{"formula": "tetragonal CrF₆MgRb₂", "sg": "P4/mmm, no. 123", "xc": "r2SCAN+U", "density [g/cm³]": 4.22}
{"formula": "cubic AgF₃Pd", "sg": "Pm3̄m, no. 221", "xc": "r2SCAN", "density [g/cm³]": 6.04, "energy above competing phases [meV/atom]": 103, "cohesive energy [eV/atom]": 3.14}
{"formula": "hexagonal Mn₂NiSe₃", "sg": "P6₃/mcm, no. 193", "xc": "r2SCAN+rVV10", "density [g/cm³]": 6.06, "energy above competing phases [meV/atom]": 66, "cohesive energy [eV/atom]": 3.99}
{"formula": "CrSbF8", "sg": "C2/m", "xc": "r2SCAN+U", "density [g/cm³]": 3.52, "energy above competing phases [meV/atom]": 0}
{"formula": "Li3Al3Sb2As2", "sg": "F-43m", "xc": "r2SCAN", "density [g/cm³]": 3.72, "cohesive energy [eV/atom]": 3.05}
{"formula": "orthorhombic Pt₂Rh", "sg": "Pnma, no. 62", "xc": "r2SCAN", "density [g/cm³]": 18.36, "energy above competing phases [meV/atom]": 18, "cohesive energy [eV/atom]": 5.61, "states at Fermi level [per eV per atom]": 1.41}
{"formula": "cubic Co₂FeS₄", "sg": "Fd3̄m, no. 227", "case": "ISPIN = 1", "xc": "PBE", "density [g/cm³]": 5.00, "cohesive energy [eV/atom]": 4.30, "states at Fermi level [per eV per atom]": 0.63}
{"formula": "orthorhombic Be₃NO₂Rb", "sg": "Amm2, no. 38", "xc": "r2SCAN+rVV10", "density [g/cm³]": 2.54, "energy above competing phases [meV/atom]": 91, "cohesive energy [eV/atom]": 5.24}
{"formula": "tetragonal F₁₃K₃Ti₂V₂", "sg": "I4/mmm, no. 139", "xc": "r2SCAN+U", "density [g/cm³]": 3.49, "energy above competing phases [meV/atom]": 35}
{"formula": "cotunnite-type Cl₂Sn", "experimental value": "density 3.95 g/cm³ (given as specific gravity), cohesive energy 3.005 eV per atom (atomization energy from thermochemical data)", "xc": "r2SCAN+rVV10", "density [g/cm³]": 4.01, "energy above competing phases [meV/atom]": -231, "cohesive energy [eV/atom]": 3.25}
{"formula": "Mg8O7(OH)2", "sg": "C2/m", "xc": "r2SCAN+rVV10", "density [g/cm³]": 3.37, "energy above competing phases [meV/atom]": 43, "cohesive energy [eV/atom]": 5.05}
{"formula": "tetragonal Al₃CoLa", "sg": "I4mm, no. 107", "xc": "r2SCAN", "density [g/cm³]": 4.76, "energy above competing phases [meV/atom]": 154, "cohesive energy [eV/atom]": 4.27, "states at Fermi level [per eV per atom]": 0.40}